Calculated properties

Pd-Au-Ag compound PdAu7Ag4 [#2], neutral silver-on-gold antisite (AgAu) (site 4 of 4), 24-atom cell, μ_i = μ_i(pure element) | r2SCAN | E_f: -0.05 eV
Y2Sc6SbAs7 [#44] | SevenNet-l3i5 (machine-learned potential) | isotropic shear modulus μ (Hill approximation): 37.47 GPa | aggregate Young's modulus Y (VRH): 96.67 GPa | maximum phonon frequency at Γ (simulation cell): 248.5 1/cm | mixing energy relative to YSc3Sb4 and YSc3As4 in the Cmmm structure: 22.58 meV per atom | Poisson's ratio ν_H in the Hill approximation: 0.290 | isotropic aggregate V_P: 5.001 km s⁻¹
hafnium titanium oxide (Hf3TiO8) [#6], niobium atom occupying a hafnium lattice site (NbHf) (site 3 of 3), on 1 of 12 sublattice sites | PBE0 | theoretical HOMO-LUMO energy gap ΔE_HL: 2.570 eV | total spin magnetic moment of the cell: 1 μB | largest local magnetic moment (spin contribution): 0.692 μB
trivanadium heptoxide [#59] | vdW-DF | largest local magnetic moment (spin contribution): 0.714 μB
Pt4Pd5Zn4 [I4/m] | PET-OMat-S (machine-learned potential) | isotropic shear modulus μ (Hill approximation): 49.83 GPa | aggregate Young's modulus Y (VRH): 135.9 GPa | elastic constant C11: 207.4 GPa | elastic constant C12: 139.8 GPa | elastic constant C13: 145.9 GPa | elastic constant C33: 219.2 GPa
Ti-Ni-Al compound Ti6NiAl2 [#189], neutral titanium vacancy (VTi) (13-fold site), 27-atom cell, μ_i = μ_i(pure element) | HSE06 (remark: doubtful: it includes the strain energy of another functional's geometry) | E_f: 2.80 eV
strontium gold phosphide (SrAuP) [#36], (100) face, 12.0 Å thick film | MS1 | ionisation energy: 4.23 eV
dinickel boride [#225], neutral nickel vacancy (VNi), 24-atom cell, B-rich growth conditions | SCAN (remark: doubtful: it includes the strain energy of another functional's geometry) | E_f: 1.42 eV
La6IrTe2 [P31m], P substituting for Te, 1 in 6 | r²SCAN+SOC (remark: doubtful: it includes the strain energy of another functional's geometry) | ΔE_sub: 0.54 eV
Ca-Zn-Ga compound Ca2ZnGa6 [#12], (110) face, 5.0 Å thick film | r2SCAN | workfunction: 2.76 eV
Pd-Au-In compound PdAuIn [#166], (11-20) face, 8.8 Å thick film | PBEsol | workfunction: 4.46 eV
W-Rh compound WRh [#123] | PBEsol (remark: without LO-TO splitting) | highest phonon wavenumber at q = 0 (without LO–TO splitting): 188 1/cm
Co-Ni-Ag-Cu compound Co6NiAgCu4 [#8] | EAM (force field) | volume per atom: 11.9 A^3/atom
titanium germanide (Ti5Ge) [#65], (010) face, 19.1 Å thick film | r2SCAN | specific surface energy: 2.20 J/m²
MgZnAg4Si2S8 [#38] | HLE17 (remark: doubtful) | hole conductivity effective mass (directional harmonic mean): 1.344 m0
Ti-Nb compound Ti4Nb3 [#139], (001) face, 11.1 Å thick film | HSE06 | workfunction: 3.69 eV